According to r²SCAN, ordered Ga0.5Al0.5Sb (P-4m2) has a cell volume per atom of 29 Å^3/atom.
At the r²SCAN level, Y2ZrMoO8 (I-4) shows a cell volume per atom of 12 Å^3/atom.